First-principles data

According to DFT-r2SCAN, Vac_N^0 in Ca6Ag16N in No. 229 has a vacancy-induced change in total magnetic moment of 0.00 μB.
At the r2SCAN+U level, Li7W5O16 in No. 2 shows a density ρ of 6.57 g/cm³ and an energy relative to competing phases of 68 meV atom⁻¹.
At the HSE06 without dispersion (on r2SCAN+rVV10's structures) level, Mg2Al2Se5 in No. 164 (scheme: MBD-FI, parts: layers) shows a HSE06 exfoliation energy without dispersion correction of -1.3 meV Å⁻².
At the the study of a defect (r2SCAN, against HSE06's band edges, with one trapped carrier's self-interaction removed) level, Al on Si's site in 4H-SiC in P63mc shows a ΔE_f of the defect at midgap under optimal growth conditions for its formation of 0.56 eV.
At the vdW-DF3-opt2 level, monoclinic NbTe2 in No. 12 shows a calculated band gap of 0.00 eV. In experiments on NbTe2 (C2/m), the band gap is 0 eV (a metal, no gap).
At the DFT-r2SCAN level, SrFe2AsP in I4mm shows a highest magnetic moment on any atom of 2.67 μB, a magnetization of 0.00 T, a magnitude of the spin polarization at the Fermi level of 0.00 % and a min(E_non-FM) − E_FM of -246 meV per magnetic atom.
According to DFT-HSE06, AgMg2GaTe4 in No. 121 has a calculated minimum direct energy gap of 2.18 eV and a calculated E_g (with SOC) of 1.94 eV.
According to DFT-r2SCAN, Hf3Cu4Ga4 in Immm has a density ρ of 10.49 g/cm³, an energy relative to competing phases of 4 meV atom⁻¹, a cohesive energy E_c of 4.61 eV atom⁻¹ and an electronic density of states at the Fermi level N(E_F) of 0.29 per eV per atom.
According to TASK, Sr3Sc2O5Br2 in I4/mmm has a calculated difference between the minimum direct gap and the fundamental gap with the TASK functional of 0.21 eV.
According to RPBE, the beta-Pt2Si(11-21) surface has a RPBE adsorption energy of CO of -1.374 eV.
According to the study of doping limits (r2SCAN, against HSE06's band edges), Ga2SiSe in No. 122 has an n-type pinning energy below the CBM of 0.486 eV and a p-type doping limit relative to the valence band maximum of 0.34 eV.
According to DFT-r2SCAN, AcIr2 in No. 227 has a crystal elongation from the Wulff construction of 1, a Wulff shape flatness of 1, a mean surface energy of the equilibrium morphology of 1.487 J m-2, a 5 nm particle formation energy of -0.389 eV atom⁻¹ and a Wadell sphericity of the Wulff polyhedron of 0.98.